GaN, K incorporated on the Ga sublattice, charge -1, spin 1/2, about Cs symmetry, nucleus: Ga with 4 N at 1.94 to 1.98 Å, 4.95 Å from the atom with the most spin; PBEsol on HSE06 geometries (remark: the isotropic part lacks core polarization); isotropic ⁶⁹Ga hyperfine coupling a: -5.48 MHz; axial ⁶⁹Ga hyperfine coupling b (A∥ = a + 2b): -0.10 MHz